Compound, Space group, Theory, Result
SrHOBr, P6_3mc, optB88-vdW, VRH shear modulus G 14.39 GPa; Young's modulus (Voigt–Reuss–Hill average) 38.35 GPa; c11 64.23 GPa; c12 32.27 GPa; c13 20.84 GPa
ScInAlN3, P3m1, SevenNet-l3i5 (machine-learned potential), VRH shear modulus G 54.52 GPa; Young's modulus (Voigt–Reuss–Hill average) 145.7 GPa; c11 237.5 GPa; c12 116.7 GPa; c13 110.0 GPa; c33 194.0 GPa
Ca2BiSbO6, C2/m, SevenNet-l3i5 (machine-learned potential), VRH shear modulus G 48.81 GPa; Young's modulus (Voigt–Reuss–Hill average) 129.9 GPa; Poisson's ratio (Voigt–Reuss–Hill average) 0.330; aggregate compressional wave velocity VP 5.739 km s⁻¹; transverse sound velocity vt of the polycrystalline aggregate 2.889 km s⁻¹; Debye temperature ΘD from the average sound velocity 396.5 K
Ca2HfNb3Ir4, C222, MACE-MPA-0 (machine-learned potential), VRH shear modulus G 38.67 GPa; Young's modulus (Voigt–Reuss–Hill average) 104.8 GPa; Poisson's ratio (Voigt–Reuss–Hill average) 0.356; aggregate compressional wave velocity VP 4.104 km s⁻¹; transverse sound velocity vt of the polycrystalline aggregate 1.942 km s⁻¹; Debye temperature ΘD from the average sound velocity 235.2 K
WIr2Ga, P4/mmm, MACE-MPA-0 (machine-learned potential), VRH shear modulus G 117.4 GPa; Young's modulus (Voigt–Reuss–Hill average) 309.7 GPa; c11 564.2 GPa; c12 160.8 GPa; c13 227.8 GPa; c33 299.1 GPa
TiGa3, Pm-3m, MACE-MPA-0 (machine-learned potential), VRH shear modulus G 47.90 GPa; Young's modulus (Voigt–Reuss–Hill average) 125.1 GPa; c11 170.9 GPa; c12 75.39 GPa; c44 48.01 GPa; Poisson's ratio (Voigt–Reuss–Hill average) 0.306
CrCo2PdN, P4/mmm, PET-OMat-S (machine-learned potential), VRH shear modulus G 91.32 GPa; Young's modulus (Voigt–Reuss–Hill average) 232.4 GPa; c11 310.7 GPa; c12 136.3 GPa; c13 84.08 GPa; c33 305.8 GPa
FeS, P6_3/mmc, SevenNet-0 (machine-learned potential), VRH shear modulus G 39.53 GPa; Young's modulus (Voigt–Reuss–Hill average) 102.8 GPa; c11 154.7 GPa; c12 100.9 GPa; c13 53.52 GPa; c33 96.86 GPa
SrCa2YTe4, P2/m, MACE-MPA-0 (machine-learned potential), VRH shear modulus G 23.63 GPa; Young's modulus (Voigt–Reuss–Hill average) 58.74 GPa; Poisson's ratio (Voigt–Reuss–Hill average) 0.243; aggregate compressional wave velocity VP 3.779 km s⁻¹; transverse sound velocity vt of the polycrystalline aggregate 2.202 km s⁻¹; Debye temperature ΘD from the average sound velocity 227.5 K
Co3AuNi4, Cm, PET-OMat-S (machine-learned potential), VRH shear modulus G 78.76 GPa; Young's modulus (Voigt–Reuss–Hill average) 206.4 GPa; Poisson's ratio (Voigt–Reuss–Hill average) 0.310; aggregate compressional wave velocity VP 5.176 km s⁻¹; transverse sound velocity vt of the polycrystalline aggregate 2.715 km s⁻¹; Debye temperature ΘD from the average sound velocity 396.9 K
Au2In2Sn, P-3m1, PET-OMAD-S (machine-learned potential), VRH shear modulus G 6.01 GPa; Young's modulus (Voigt–Reuss–Hill average) 17.49 GPa; c11 83.50 GPa; c12 69.85 GPa; c13 54.91 GPa; c33 77.24 GPa
MnFeCo6, Cmmm, MEAM (force field), VRH shear modulus G 72.61 GPa; Young's modulus (Voigt–Reuss–Hill average) 193.5 GPa; Poisson's ratio (Voigt–Reuss–Hill average) 0.333; aggregate compressional wave velocity VP 5.811 km s⁻¹; transverse sound velocity vt of the polycrystalline aggregate 2.911 km s⁻¹; Debye temperature ΘD from the average sound velocity 433.9 K